Simulation summary

We ran r2SCAN+rVV10 on a rearranged, initially bare monoclinic HfO2(001) surface at an adsorbed HCl coverage of 11.4 nm⁻² (1.05 nm² cell) (remark: a rebuilt layer, which a real surface needn't reach) and found that its mean Bader charge before the modification (surface Hf bonded to 1 Cl of the added atoms) is 2.64 e, its mean Bader charge after the modification (surface Hf bonded to 1 Cl of the added atoms) is 2.71 e, its mean length of the intact back bonds to O before the modification (surface Hf bonded to 1 Cl of the added atoms) is 2.099 Å and its mean length of the intact back bonds to O after the modification (surface Hf bonded to 1 Cl of the added atoms) is 2.107 Å.
We ran r2SCAN+rVV10 on Si(110):H with one H on every top-layer Si atom, plus 3.2 adsorbed H per nm² (1.25 nm² cell) (remark: a rebuilt layer, which a real surface needn't reach) and found that its mean Bader charge before the modification (surface Si bonded to 1 H of the added atoms) is 0.45 e, its mean Bader charge after the modification (surface Si bonded to 1 H of the added atoms) is 1.14 e, its mean length of the intact back bonds to Si before the modification (surface Si bonded to 1 H of the added atoms) is 2.349 Å and its mean length of the intact back bonds to Si after the modification (surface Si bonded to 1 H of the added atoms) is 2.342 Å.